Simulation summary

formula	space group	theory	computed band gap [eV]
ordered Al₀.₇₅In₀.₂₅P	P4̄3m	PBE+D3	1.75
PdAgSn2	P-3m1	PBEsol	0.00